Fe5GaGe2 [I4/mmm], neutral Ge-on-Ga antisite, 32-atom cell, from the pure elements
functional: GAM
remark: doubtful: it includes the strain energy of another functional's geometry
formation energy: 0.14 eV

MnHfF₆ [R3̄, No. 148], (101̄0) slab, d_slab = 8.3 Å
functional: HISS
calculated E_gap: 5.88 eV

PtSe [Fm-3m]
functional: SevenNet-l3i5 (machine-learned potential)
isotropic aggregate VP: 3.852 km/s
aggregate shear-wave velocity VS: 1.639 km/s
elastic Debye temperature θD: 207.9 K

TaP [I41md], Te substituting for P, 1 in 18
functional: r²SCAN+rVV10
substitution energy E_sub: 2.85 eV

YZr3C2S2 [P3m1], (11-20) surface, 6.9 Å film
functional: HSE06
calculated E_gap: 0.00 eV

A-site-ordered perovskite SrFe₄Cu₃O₁₂
functional: r2SCAN
remark: doubtful
DOS near EF (about ±0.4 eV): 0.240 states/eV per atom
near-EF spin polarization: 13.15 %
largest atomic spin magnetic moment: 3.271 μB

TiCo₂Al₂ [I4/mmm, No. 139], neutral Al-on-Co antisite defect (Al_Co), 25 atoms/cell
functional: PBEsol+DMFT
largest long-lived d-shell local moment in the paramagnetic state: 0.623 μB
highest instantaneous on-site magnetic moment of the d electrons: 1.664 μB

TaRu2RhAl2 [P4mm], neutral Al vacancy (next to 5 Al, 4 Rh, 4 Ru and 1 Ta), 48-atom cell
functional: r2SCAN
DOS near EF (about ±0.4 eV): 0.574 states/eV per atom

Sc₄TiAs₅, film, in (100) orientation,, roughly 8 Å in thickness, a {310} face of the cubic parent, outermost scandium substituted with magnesium
functional: PBEsol
work function: 4.69 eV

NbV4Pt5 [P4/mmm], (101) surface, 10.7 Å film
functional: PBEsol
work function: 4.58 eV

LuInI₆ [C2, No. 5], isolated sheet, 1 monolayer
functional: mBEEF
orientationally averaged effective hole mass (harmonic average): 0.762 m₀

LaNiO2 [P4/mmm]
functional: r²SCAN+rVV10
DOS near EF (about ±0.4 eV): 0.541 states/eV per atom
largest atomic spin magnetic moment: 0.940 μB

ZrCoSi [Pnma, No. 62]
functional: LDA
DOS near EF (about ±0.4 eV): 0.720 states/eV per atom

Zr₂CoRuSi₂ [C2/m, No. 12]
functional: PBEsol
remark: doubtful: it relaxed to a cell whose proportions differ from the given one's by over 8%
DOS near EF (about ±0.4 eV): 0.582 states/eV per atom
enthalpy of mixing ΔH_mix from the Cmcm end members ZrCoSi and ZrRuSi: -9.321 meV atom⁻¹

TiNi₂ZnAl₄ [I4/mmm, No. 139], Ti-site Zr (Zr_Ti), substitution level 1/4
functional: PET-MAD-S 1.6 (machine-learned potential)
substitution energy E_sub: -0.29 eV

bismuth niobate [I4₁/a, No. 88], neutral Nb-on-Bi antisite defect (Nb_Bi), 24-atom supercell, referenced to the pure elements
functional: TM
remark: doubtful: it includes the strain energy of another functional's geometry
formation energy: -0.71 eV

NbWIrO₉ [P3, No. 143]
functional: HSEsol
DOS near EF (about ±0.4 eV): 0.232 states/eV per atom

W₂MoGe₂Si₄ [Fmm2, No. 42]
functional: rSCAN
volume per atom: 13.9 Å³ per atom

Hf₂Pt₉Bi [P4/mmm, No. 123], neutral Pt monovacancy (V_Pt) (site 3 of 4), 24 atoms/cell
functional: r²SCAN+SOC
DOS near EF (about ±0.4 eV): 0.399 states/eV per atom

Y₂ScIn₂ [P4/mbm, No. 127], (101) slab, d_slab = 7.6 Å
functional: HSE06
remark: doubtful: it includes the strain energy of another functional's geometry
surface energy γ: 1.28 J/m2

KH₃Cu₂S₂O₁₀ [C2/m, No. 12], neutral O monovacancy (V_O) (site 4 of 4), 36 atoms/cell
functional: LDA+U
remark: doubtful
calculated largest gap near EF: 2.900 eV
calculated electronic gap between occupied and empty levels: 0.669 eV

Nb₄Sn₃ [I4/mmm, No. 139], Sn-site Al (Al_Sn) (14-fold site), substitution level 1/15
functional: PET-OMat-S (machine-learned potential)
substitution energy E_sub: -0.23 eV

LaRuCo₂ [R3m, No. 160], (112̄0) slab, d_slab = 6.2 Å
functional: r2SCAN
surface energy γ: 1.62 J/m2

Co₃PdNi₃ [I4mm, No. 107], neutral Ni-on-Co antisite defect (Ni_Co) (site 1 of 3), 35-atom supercell, referenced to the pure elements
functional: PBEsol
formation energy: -0.01 eV

Y₄N₂S₂Se [C2/m, No. 12], (010) slab, d_slab = 5.7 Å
functional: PBEsol
surface energy γ: 1.32 J/m2

K₂NaIrH₆ [Fm3̄m, No. 225], Ir-site Cd (Cd_Ir), substitution level 1/4
functional: BLYP
M_tot per cell: 1 μB
largest atomic spin magnetic moment: 0.123 μB

monoclinic magnesium tungstate, W-site Ge (Ge_W), substitution level 1/8
functional: r²SCAN+rVV10
M_tot per cell: 2 μB
largest atomic spin magnetic moment: 0.759 μB

Pd4Cu3Ga2 [P-3m1], (10-10) surface, 7.2 Å film
functional: HSE06
remark: doubtful: it includes the strain energy of another functional's geometry
surface energy γ: 1.55 J/m2

Ca₂Ag₃AuGe₂S₄Se₄ [P2, No. 3]
functional: PBEsol
remark: doubtful: it relaxed to a cell whose proportions differ from the given one's by over 8%
orientationally averaged effective hole mass (harmonic average): 0.482 m₀
enthalpy of mixing ΔH_mix from the C2 end members CaAu₂GeS₂Se₂ and CaAg₂GeS₂Se₂: 5.052 meV atom⁻¹

In₂CrTeO₈ [Cmmm, No. 65], (010) slab, d_slab = 3.4 Å
functional: HSE06
calculated E_gap: 1.71 eV

Cu₂Au₃Sn [P1, No. 1]
functional: PBEsol
enthalpy of formation: -0.04 eV/atom

ordered HfS₁.₅Se₀.₅ [P2₁/m, No. 11]
functional: LDA
orientationally averaged effective hole mass (harmonic average): 0.291 m₀